First-principles data

Ca3MnCl8 in R-3m / DFT-HSE06 / calculated direct gap Eg^dir: 5.40 eV
CaY2PtO6 in P2_1/c, No. 14 / DFT-HSE06 / calculated direct gap Eg^dir: 4.07 eV / calculated electronic band gap Eg with SOC included: 3.94 eV / calculated spin-orbit-corrected direct band-gap energy: 3.99 eV
CsIn3Cl8 in P-3m1 / DFT-HSE06 / calculated direct gap Eg^dir: 3.71 eV / calculated electronic band gap Eg with SOC included: 3.45 eV
K2MnSn3O8 in R3m / DFT-HSE06 / calculated direct gap Eg^dir: 2.19 eV / calculated electronic band gap Eg with SOC included: 2.19 eV
Cs2MgBe2S4 in C2/m, No. 12 / DFT-r2SCAN / calculated direct gap Eg^dir: 3.31 eV
NpSeI in Pmmn, No. 59 / DFT-HSE06 / calculated direct gap Eg^dir: 2.26 eV
BaCuP in I4_1md, No. 109 / DFT-r2SCAN / calculated direct gap Eg^dir: 0.40 eV
SrMgAsBr in R-3m / DFT-HSE06 / calculated direct gap Eg^dir: 2.99 eV / calculated electronic band gap Eg with SOC included: 2.40 eV
ordered AgCd0.5Zn0.5F4 in P-1, No. 2 / DFT-HSE06 / calculated direct gap Eg^dir: 2.81 eV
C24H30B2N2O2 in P-1 / DFT-HSE06 / calculated direct gap Eg^dir: 2.41 eV / calculated electronic band gap Eg with SOC included: 2.41 eV
C12H10BiBr3N2 in P-1, No. 2 / DFT-HSE06 / calculated direct gap Eg^dir: 3.08 eV / calculated electronic band gap Eg with SOC included: 2.91 eV / calculated spin-orbit-corrected direct band-gap energy: 2.99 eV
Ba4Bi2O9 in P-1, No. 2 / DFT-HSE06 / calculated direct gap Eg^dir: 2.23 eV / calculated electronic band gap Eg with SOC included: 2.25 eV / calculated spin-orbit-corrected direct band-gap energy: 2.26 eV
Sn3BrF5 in P2_1/c, No. 14 / DFT-r2SCAN / calculated direct gap Eg^dir: 3.44 eV / calculated electronic band gap Eg with SOC included: 3.36 eV
MnMoS4 in P-6m2 / DFT-HSE06 / calculated direct gap Eg^dir: 1.24 eV
RbAg2SbS4 in I-42m, No. 121 / r2SCAN+rVV10 / calculated direct gap Eg^dir: 1.45 eV / calculated electronic band gap Eg with SOC included: 0.66 eV
Ba4Cu2O7 in P2_1/c, No. 14 / DFT-HSE06 / calculated direct gap Eg^dir: 2.19 eV / calculated electronic band gap Eg with SOC included: 2.15 eV
Fr5ClF4 in C2/m, No. 12 / DFT-HSE06 / calculated direct gap Eg^dir: 5.88 eV / calculated electronic band gap Eg with SOC included: 5.72 eV / calculated spin-orbit-corrected direct band-gap energy: 5.77 eV
MnSnO4 in Cmmm, No. 65 / DFT-HSE06 / calculated direct gap Eg^dir: 2.81 eV / calculated electronic band gap Eg with SOC included: 2.35 eV
In2AlF9 in P321, No. 150 / DFT-HSE06 / calculated direct gap Eg^dir: 7.12 eV / calculated electronic band gap Eg with SOC included: 6.98 eV
FeSe in P2/c / DFT-HSE06 / calculated direct gap Eg^dir: 1.19 eV
C12H12CdI2N6 in P-1, No. 2 / DFT-HSE06 / calculated direct gap Eg^dir: 2.33 eV / calculated electronic band gap Eg with SOC included: 2.23 eV / calculated spin-orbit-corrected direct band-gap energy: 2.23 eV
Am3CmZr4O14 in R-3m, No. 166 / DFT-HSE06 / calculated direct gap Eg^dir: 3.12 eV
C6H17Cl2N3O5Pt in P-1, No. 2 / DFT-HSE06 / calculated direct gap Eg^dir: 4.05 eV / calculated electronic band gap Eg with SOC included: 4.11 eV / calculated spin-orbit-corrected direct band-gap energy: 4.11 eV
NdSmBr3 in C2/m, No. 12 / DFT-HSE06 (remark: 4f levels left out) / calculated direct gap Eg^dir: 1.13 eV